DFT results

I-copper tungsten sulfide / rev-vdW-DF2 / net magnetization: 0.00 Bohr magnetons per atom